Mn₂RbCs₂Br₇ (No. 139)
functional: r2SCAN+U+rVV10
average electron effective mass: 0.43 m0

NiTeO4 (Imma)
functional: r2SCAN+U+rVV10
average electron effective mass: 0.40 m0

PrTl₂KI₆ (No. 146)
functional: r2SCAN+rVV10
average electron effective mass: 3.20 m0

SrAs (No. 61)
functional: r2SCAN+rVV10
average electron effective mass: 0.42 m0